{"formula": "triclinic GaSe2", "sg": "P-1, no. 2", "case": "two-dimensional crystal, 1L", "xc": "HSE06+D3", "mean electron effective mass [electron masses]": 0.31}
{"formula": "PbFAt", "sg": "P4/nmm", "xc": "r2SCAN+rVV10", "mean electron effective mass [electron masses]": 0.35}
{"formula": "Ga6NP4As", "sg": "R3", "xc": "GGA-PBEsol", "mean electron effective mass [electron masses]": 0.07}
{"formula": "Y2TaBiO8", "sg": "I-4m2", "xc": "r2SCAN+rVV10", "mean electron effective mass [electron masses]": 0.79}
{"formula": "trigonal Al3GaS4F4", "sg": "P3m1, no. 156", "xc": "r2SCAN+D3(BJ)", "mean electron effective mass [electron masses]": 0.37}
{"formula": "monoclinic Sn2SSe3", "sg": "Cm, no. 8", "xc": "r2SCAN+D3(BJ)", "remark": "doubtful", "mean electron effective mass [electron masses]": 0.35}
{"formula": "monoclinic La3AgO6", "sg": "P2/m, no. 10", "xc": "HSEsol", "mean electron effective mass [electron masses]": 1.19}
{"formula": "rhombohedral Na2TeI6", "sg": "R-3, no. 148", "xc": "r2SCAN+D3(BJ)", "remark": "doubtful", "mean electron effective mass [electron masses]": 1.77}
{"formula": "Ge3S2I2", "sg": "C2/m", "case": "sheet, 2 layers", "xc": "HSE", "remark": "doubtful: the result may have an error that comes from the set-up or the analysis", "mean electron effective mass [electron masses]": 0.17}
{"formula": "Na5AuBr2Cl2", "sg": "C2/m", "xc": "GGA-PBEsol", "mean electron effective mass [electron masses]": 0.57}
{"formula": "orthorhombic Ca2MgAsBi", "sg": "Cmc21, no. 36", "xc": "GGA-PBEsol", "mean electron effective mass [electron masses]": 0.29}
{"formula": "trigonal Y2CI2", "sg": "P-3m1, no. 164", "case": "two-dimensional crystal, 1L", "xc": "r2SCAN+D3(BJ)", "mean electron effective mass [electron masses]": 0.35}
{"formula": "InAlS2", "sg": "C2", "xc": "GGA-PBEsol", "remark": "doubtful", "mean electron effective mass [electron masses]": 0.39}
{"formula": "orthorhombic ZrSSe", "sg": "Pmn21, no. 31", "case": "two-dimensional crystal, 5L", "xc": "r2SCAN+D3(BJ)-ATM", "mean electron effective mass [electron masses]": 0.72}
{"formula": "cubic LiScAuAl", "sg": "F-43m, no. 216", "xc": "WC", "mean electron effective mass [electron masses]": 0.74}
{"formula": "monoclinic CaCdV2O7", "sg": "C2, no. 5", "xc": "r2SCAN+D3(BJ)", "mean electron effective mass [electron masses]": 2.13}
{"formula": "trigonal Y2ScAg3S6", "sg": "P31m, no. 157", "xc": "r²SCAN", "remark": "doubtful", "mean electron effective mass [electron masses]": 1.12}
{"formula": "rhombohedral CsCaI3", "sg": "R-3c, no. 167", "xc": "EV93", "mean electron effective mass [electron masses]": 0.84}
{"formula": "Hf3SnS8", "sg": "P2/m", "case": "sheet, 1 layer", "xc": "r2SCAN+rVV10", "mean electron effective mass [electron masses]": 0.34}
{"formula": "triclinic GaS2", "sg": "P-1, no. 2", "case": "two-dimensional crystal, 1L", "xc": "HSE06+D3", "remark": "doubtful", "mean electron effective mass [electron masses]": 0.36}
{"formula": "rhombohedral Ti2Fe3Sb2", "sg": "R3m, no. 160", "xc": "r2SCAN+rVV10", "remark": "doubtful", "mean electron effective mass [electron masses]": 3.38}
{"formula": "trigonal SbTeCl", "sg": "P3m1, no. 156", "case": "two-dimensional crystal, 2L", "xc": "HSE06+D3(BJ)", "mean electron effective mass [electron masses]": 0.17}
{"formula": "monoclinic Ti2GeO6", "sg": "C2/c, no. 15", "xc": "LDA", "mean electron effective mass [electron masses]": 1.65}
{"formula": "orthorhombic SrO3", "sg": "Aea2, no. 41", "xc": "HSE", "mean electron effective mass [electron masses]": 1.14}